First-principles data

trigonal lithium gallium sulfide (LiGaS2) [P3m1, No. 156] was studied in mBJ (remark: doubtful), where its direction-averaged hole mass mh (harmonic mean) equals 1.176 m0.
tetragonal titanium oxide (TiO2) [P4_2/nmc, No. 137] (on the lattice of HfO2) was studied in r2SCAN+SOC, where its direction-averaged hole mass mh (harmonic mean) equals 1.239 m0. In the lab, unstrained TiO2 (anatase, I41/amd) shows a hole mass of 0.8 m_e.
Within GGA-PBE, monoclinic Hf3Si3N8 [C2, No. 5] (remark: doubtful) is found to have a direction-averaged hole mass mh (harmonic mean) of 1.405 m0.
Within optB88-vdW, tetragonal magnesium tin cadmium oxide (MgSn3Cd2O6) [P4mm, No. 99] (at 4.5 GPa) is found to have a direction-averaged hole mass mh (harmonic mean) of 0.715 m0.
monoclinic magnesium zinc oxide (MgZn5O6) [Cm, No. 8] (-1.2% biaxial strain in the (001) plane) was studied in GGA-PBE, where its direction-averaged hole mass mh (harmonic mean) equals 0.579 m0, its ΔE vs. the undeformed cell equals 2.474 meV per atom and its mean biaxial stress (tension positive) equals -2.550 GPa.
cubic magnesium zirconium nitride (Mg4ZrN4) [P-43m, No. 215] (+1.5% biaxial strain in the (001) plane) was studied in rVV10, where its direction-averaged hole mass mh (harmonic mean) equals 1.247 m0.
Within GFN1-xTB (tight binding), zinc-blende SiC is found to have a direction-averaged hole mass mh (harmonic mean) of 0.726 m0. When it is measured, the hole mass is 0.45 m_e (3C).
Within GGA-PBEsol, orthorhombic Si2GeO6 [C222, No. 21] (+1.2% biaxial strain in the (100) plane) (remark: doubtful) is found to have a direction-averaged hole mass mh (harmonic mean) of 2.711 m0.
monoclinic gold copper indium oxide (AuCuIn2O4) [C2/m, No. 12] (-2.4% uniaxial strain along [100]) was studied in GGA-PBEsol (remark: doubtful), where its direction-averaged hole mass mh (harmonic mean) equals 1.117 m0.
Cs2TlBiBr6 [Fm-3m] (-0.8% biaxial strain in the (001) plane) was studied in GGA-PBE, where its direction-averaged hole mass mh (harmonic mean) equals 0.175 m0, its ΔE vs. the undeformed cell equals 0.720 meV per atom and its mean biaxial stress (tension positive) equals -0.300 GPa.
tetragonal barium aluminum zirconium oxide (BaAl2ZrO6) [P4/mmm, No. 123] was studied in GGA-PBEsol (remark: doubtful), where its direction-averaged hole mass mh (harmonic mean) equals 1.988 m0.
rhombohedral indium gallium aluminum oxide (InGaAl2O6) [R3, No. 146] (-3% biaxial strain in the (10-10) plane, other dimensions held) was studied in PBE+D3(BJ) (remark: doubtful), where its direction-averaged hole mass mh (harmonic mean) equals 1.718 m0.
trigonal indium gallium phosphide (In5GaP6) [P3m1, No. 156] was studied in GGA-PBE, where its direction-averaged hole mass mh (harmonic mean) equals 0.147 m0.
Within TASK, rhombohedral indium gallium phosphide (InGa2P3) [R3, No. 146] (at 1.5 GPa) is found to have a direction-averaged hole mass mh (harmonic mean) of 0.296 m0.
Within GGA-PBEsol, Zn3SSe2 [P3m1] (+1% uniaxial strain along [1-100]) is found to have a direction-averaged hole mass mh (harmonic mean) of 0.257 m0, a ΔE vs. the undeformed cell of 0.492 meV per atom and a σ (uniaxial, tension positive) of 0.839 GPa.
Within GGA-PBE, tetragonal hafnium titanium zirconium sulfide (HfTiZr2S8) [I-42m, No. 121] is found to have a direction-averaged hole mass mh (harmonic mean) of 0.565 m0.